| Crystal | Space group | System | Method | Remark | Theoretical energy band gap [eV] | experimental value |
|---|---|---|---|---|---|---|
| MgAgZn2Se4 | C2 | - | HSE06 | - | 0.00 | - |
| CuAuO | No. 11 | - | HSE06 | - | 1.37 | - |
| Cl | No. 64 | +1.5% [100] uniaxial strain | r²SCAN+D4 | doubtful: the cell may not be fully relaxed | 3.08 | - |
| Zr2Pd2Sn | P4/mbm | - | HSE06 | - | 0.00 | - |
| C6H4ClNO2 | No. 2 | under an applied pressure of 1.5 GPa | HSE06+D3 | - | 4.39 | - |
| LiMgLa2Ru2Si4 | C222 | +3% biaxial strain in the (001) plane, other dimensions held | PBEsol | - | 0.00 | - |
| SnPbMgSe3 | No. 156 | in the unit cell of MgPbSnS3 | HSE06 | - | 0.00 | - |
| N-Nb2O5 | - | -2% equibiaxial strain in (001) | HSE06 | - | 3.34 | unstrained Nb2O5 (phase not stated): band gap = 3.49 eV |